Computed values

compound & case & theory & remark & Ti 2p3/2 chemical shift referenced to the substrate's own Ti 2p3/2 line [eV] & initial-state component of the Ti 2p3/2 binding energy shift with respect to the substrate line [eV] & final-state (screening) contribution to the Ti 2p3/2 binding energy shift from the substrate line [eV] \\
\hline
hydroxylated anatase TiO$_{2}$(001) at a terminal OH coverage of 4.7 nm⁻² & surface Ti atom (bonded to 5 O, and to C of the adsorbate; 1.5 Å below the adsorbate-free surface's top heavy atom) beside intact adsorbed 1,3-dimethylimidazol-2-ylidene, coverage 0.78 per nm² & r²SCAN ΔSCF on r²SCAN+rVV10 geometries & the real surface's full reconstruction is left out; at best metastable, as a reacted form is lower; less sure for a transition metal in a compound & -0.18 & -0.25 & 0.07 \\
(111) surface of TiN with a full NH overlayer where the next nitrogen layer would lie & surface Ti atom (bonded to 3 N, and to F of the adsorbate; 0.7 Å above the adsorbate-free surface's top heavy atom) beside adsorbed atomic F, coverage 1.08 per nm² & r²SCAN ΔSCF on r²SCAN+rVV10 geometries & its lab check passed, but had no case like this; an idealized termination; a bond of the surface opens & 1.14 & 0.77 & 0.37 \\